Task: estimate the r2SCAN result for LaMgIrSi2 (I-4m2).
Answer: electrons per atom (filled shells, La 5d) 2.4, band centre from the Fermi level (filled shells, La 5d) -2.42 eV, electrons per atom (filled shells, La 4f) 0.2, band centre from the Fermi level (filled shells, La 4f) -1.85 eV, electrons per atom (filled shells, Ir 5d) 8.2 and band centre from the Fermi level (filled shells, Ir 5d) -2.56 eV

Q: What does r2SCAN give for Pd6Cu5In (Cmmm)?
A: The electrons per atom (filled shells, In 5p) is 2.1 and the band centre from the Fermi level (filled shells, In 5p) is -3.97 eV.

Task: estimate the r2SCAN result for Pd8In2Bi (P4/mmm).
Answer: electrons per atom (filled shells, Pd 4d) 9.4, band centre from the Fermi level (filled shells, Pd 4d) -2.59 eV, electrons per atom (filled shells, In 5s) 1.1, band centre from the Fermi level (filled shells, In 5s) -5.98 eV, electrons per atom (filled shells, In 5p) 1.9 and band centre from the Fermi level (filled shells, In 5p) -3.65 eV

Q: What does r2SCAN give for Ca2MgCu3Sn4 (P-4m2)?
A: The electrons per atom (filled shells, Cu 3d) is 9.8, the band centre from the Fermi level (filled shells, Cu 3d) is -3.10 eV, the electrons per atom (filled shells, Sn 5s) is 1.6, the band centre from the Fermi level (filled shells, Sn 5s) is -7.39 eV, the electrons per atom (filled shells, Sn 5p) is 3.5 and the band centre from the Fermi level (filled shells, Sn 5p) is -2.53 eV.

Q: What does r2SCAN give for Cu5AuZn4 (P4/mmm)?
A: The electrons per atom (filled shells, Cu 3d) is 9.8, the band centre from the Fermi level (filled shells, Cu 3d) is -3.27 eV, the electrons per atom (filled shells, Au 5d) is 9.8, the band centre from the Fermi level (filled shells, Au 5d) is -4.82 eV, the electrons per atom (filled shells, Zn 3d) is 10 and the band centre from the Fermi level (filled shells, Zn 3d) is -7.74 eV.

Q: What does r2SCAN give for BaZnGa6 (P4/mmm)?
A: The electrons per atom (filled shells, Ga 4p) is 2.3 and the band centre from the Fermi level (filled shells, Ga 4p) is -3.43 eV.

Task: estimate the r2SCAN result for Rb2H2Cl3F (Fmm2).
Answer: electrons per atom (filled shells, Rb 4p) 6.0, band centre from the valence band top (filled shells, Rb 4p) -8.75 eV, electrons per atom (filled shells, H 1s) 0.4, band centre from the valence band top (filled shells, H 1s) -5.45 eV, electrons per atom (filled shells, Cl 3p) 5.6 and band centre from the valence band top (filled shells, Cl 3p) -1.05 eV

Task: estimate the r2SCAN result for Ca2Ag4Al5 (Fmmm).
Answer: electrons per atom (filled shells, Ag 4d) 9.8, band centre from the Fermi level (filled shells, Ag 4d) -5.73 eV, electrons per atom (filled shells, Al 3p) 2.7 and band centre from the Fermi level (filled shells, Al 3p) -3.06 eV

Q: What does r2SCAN give for PbCd3(CO3)4 (R32)?
A: The electrons per atom (filled shells, Pb 6s) is 1.9, the band centre from the valence band top (filled shells, Pb 6s) is -5.41 eV, the electrons per atom (filled shells, Pb 6p) is 0.8, the band centre from the valence band top (filled shells, Pb 6p) is -4.44 eV, the electrons per atom (filled shells, Cd 4d) is 10 and the band centre from the valence band top (filled shells, Cd 4d) is -6.54 eV.

Task: estimate the r2SCAN result for BaIrSi (Cmce).
Answer: electrons per atom (filled shells, Ba 5p) 6.0, band centre from the Fermi level (filled shells, Ba 5p) -13.76 eV, electrons per atom (filled shells, Ir 5d) 8.3, band centre from the Fermi level (filled shells, Ir 5d) -2.69 eV, electrons per atom (filled shells, Si 3p) 3.2 and band centre from the Fermi level (filled shells, Si 3p) -2.93 eV

Task: estimate the r2SCAN result for Hf3NiPd2Al3 (P-62m).
Answer: electrons per atom (filled shells, Al 3p) 2.4 and band centre from the Fermi level (filled shells, Al 3p) -3.16 eV

Q: What does r2SCAN give for Hf2CoGa (P21/m)?
A: The electrons per atom (filled shells, Ga 4p) is 2.6 and the band centre from the Fermi level (filled shells, Ga 4p) is -2.62 eV.

Q: What does r2SCAN give for ScHf2Ni4Si4 (Immm)?
A: The electrons per atom (filled shells, Si 3p) is 3.1 and the band centre from the Fermi level (filled shells, Si 3p) is -3.75 eV.

Task: estimate the r2SCAN result for Sc6P2OS3 (C2/m).
Answer: electrons per atom (filled shells, Sc 3d) 1.8, band centre from the Fermi level (filled shells, Sc 3d) -3.40 eV, electrons per atom (filled shells, P 3p) 4.0, band centre from the Fermi level (filled shells, P 3p) -3.71 eV, electrons per atom (filled shells, O 2p) 5.0 and band centre from the Fermi level (filled shells, O 2p) -6.38 eV

Q: What does r2SCAN give for HfTiPd2 (P4/mmm)?
A: The electrons per atom (filled shells, Hf 5d) is 3.0, the band centre from the Fermi level (filled shells, Hf 5d) is -2.57 eV, the electrons per atom (filled shells, Ti 3d) is 2.8, the band centre from the Fermi level (filled shells, Ti 3d) is -1.61 eV, the electrons per atom (filled shells, Pd 4d) is 9.2 and the band centre from the Fermi level (filled shells, Pd 4d) is -3.88 eV.

Task: estimate the r2SCAN result for Sc6SiAs2Te3 (C2/m).
Answer: electrons per atom (filled shells, As 4p) 4.1, band centre from the Fermi level (filled shells, As 4p) -3.36 eV, electrons per atom (filled shells, Te 5s) 1.7, band centre from the Fermi level (filled shells, Te 5s) -12.30 eV, electrons per atom (filled shells, Te 5p) 4.7 and band centre from the Fermi level (filled shells, Te 5p) -3.92 eV

Q: What does r2SCAN give for CaTiSi2O7 (C2)?
A: The electrons per atom (filled shells, Ti 3d) is 1.9, the band centre from the valence band top (filled shells, Ti 3d) is -3.35 eV, the electrons per atom (filled shells, Si 3p) is 0.9, the band centre from the valence band top (filled shells, Si 3p) is -4.20 eV, the electrons per atom (filled shells, O 2p) is 5.1 and the band centre from the valence band top (filled shells, O 2p) is -2.52 eV.

Q: What does r2SCAN+rVV10 give for ZnIn2SeS3 (P2/m)?
A: The electrons per atom (filled shells, Zn 3d) is 10, the band centre from the valence band top (filled shells, Zn 3d) is -6.07 eV, the electrons per atom (filled shells, In 5s) is 0.9, the band centre from the valence band top (filled shells, In 5s) is -6.26 eV, the electrons per atom (filled shells, In 5p) is 1.5 and the electrons per atom (filled shells, Se 4p) is 4.8.

Task: estimate the r2SCAN result for Cs2(PF6)I (R-3m).
Answer: electrons per atom (filled shells, F 2p) 5.6 and band centre from the valence band top (filled shells, F 2p) -5.56 eV

Q: What does r2SCAN give for Mg2AuGa8 (P4/mmm)?
A: The electrons per atom (filled shells, Au 5d) is 9.5, the band centre from the Fermi level (filled shells, Au 5d) is -5.85 eV, the electrons per atom (filled shells, Ga 4s) is 1.3, the band centre from the Fermi level (filled shells, Ga 4s) is -5.93 eV, the electrons per atom (filled shells, Ga 4p) is 2.2 and the band centre from the Fermi level (filled shells, Ga 4p) is -4.01 eV.

Q: What does r2SCAN give for CuNiGeS4 (Imma)?
A: The electrons per atom (filled shells, Ge 4p) is 2.2, the electrons per atom (filled shells, S 3p) is 4.6 and the band centre from the Fermi level (filled shells, S 3p) is -3.89 eV.

Q: What does r2SCAN+rVV10 give for CuPSe4 (C2/c)?
A: The electrons per atom (filled shells, Cu 3d) is 9.5, the band centre from the valence band top (filled shells, Cu 3d) is -2.98 eV, the electrons per atom (filled shells, P 3p) is 2.9, the electrons per atom (filled shells, Se 4p) is 4.4 and the band centre from the valence band top (filled shells, Se 4p) is -2.43 eV.

Q: What does r2SCAN+rVV10 give for CsK3Cu2P2 (Pm)?
A: The electrons per atom (filled shells, P 3p) is 4.6 and the band centre from the valence band top (filled shells, P 3p) is -1.69 eV.

Q: What does r2SCAN give for Y2Ru3Ir (P63/mmc)?
A: The electrons per atom (filled shells, Y 4d) is 2.1, the band centre from the Fermi level (filled shells, Y 4d) is -2.49 eV, the electrons per atom (filled shells, Ru 4d) is 7.3, the band centre from the Fermi level (filled shells, Ru 4d) is -2.62 eV, the electrons per atom (filled shells, Ir 5d) is 7.9 and the band centre from the Fermi level (filled shells, Ir 5d) is -2.98 eV.